{"compound": "tetragonal thorium nitride iodide", "space_group": "P4/nmm", "method": "r²SCAN+D4", "formation energy [eV per atom]": -2.07}
{"compound": "K2NiF4-type rubidium tetrafluorozincate", "method": "r²SCAN+rVV10", "mean atomic volume [Å³ per atom]": 16.3}
{"compound": "tetragonal K1 La1 S4", "space_group": "P4/nbm", "method": "r²SCAN+rVV10", "net magnetic moment μ [μB per atom]": 0.00}
{"compound": "rhombohedral As1 Ga1 In1 P1", "space_group": "R3m", "method": "r²SCAN+rVV10", "theoretical density [g/cm3]": 5.02, "energy relative to the most stable decomposition products [meV/atom]": 88, "cohesive energy [eV per atom]": 3.42}
{"compound": "Na3Ni2SbO6", "space_group": "C2/m", "method": "DFT-r2SCAN", "mean atomic volume [Å³ per atom]": 10.8}
{"compound": "monoclinic I4 Li2 Sr1(100) surface", "space_group": "C2/m", "method": "r²SCAN+rVV10", "valence band maximum below the vacuum level [eV]": 7.03}
{"compound": "W3Mo", "space_group": "Fm-3m", "system": "(110) surface", "method": "DFT-r2SCAN", "E_ads(F) from r2SCAN [eV]": -1.273}
{"compound": "rhombohedral Au3 Bi2 In1", "space_group": "R-3m", "method": "HSE06 with spin-orbit coupling", "SOC-induced band gap narrowing (HSE06) [eV]": 0.00}
{"compound": "Ta5GaSn2", "space_group": "I4/mcm", "method": "DFT-PBEsol", "net magnetic moment μ [μB per atom]": 0.00}
{"compound": "tetragonal strontium nickel tungstate", "space_group": "I4/m", "method": "r²SCAN+U+rVV10", "G [GPa]": 64, "E [GPa]": 170}
{"compound": "double perovskite Ba2CaMoO6", "system": "spin polarization neglected", "method": "DFT-r2SCAN", "calculated E_gap [eV]": 2.50}
{"compound": "Mg3TeO6", "space_group": "R3", "system": "ion: Cu, by: interstitial, directions: 1", "method": "a search for hops corrected in HSE06 (with a learned potential, which alone relaxed some or all structures)", "HSE06 diffusion barrier for interstitial copper along the most favourable path [eV]": 0.948}
{"compound": "tetradymite-type Sb2Te2Se", "space_group": "R-3m", "method": "rev-vdW-DF2", "net magnetic moment μ [μB per atom]": 0.00}
{"compound": "Sr3Pd4Sb4", "space_group": "Immm", "system": "(101) surface", "method": "DFT-r2SCAN", "electron work function [eV]": 2.52}
{"compound": "tetragonal C3 Tl4 Y10", "space_group": "I4/mmm", "method": "DFT-r2SCAN", "theoretical density [g/cm3]": 6.88, "energy relative to the most stable decomposition products [meV/atom]": 49, "cohesive energy [eV per atom]": 4.83, "total DOS at the Fermi energy [per eV per atom]": 0.37}
{"compound": "Sr7Nb6O21", "space_group": "R-3", "method": "DFT-HSE06", "calculated E_gap [eV]": 0.00}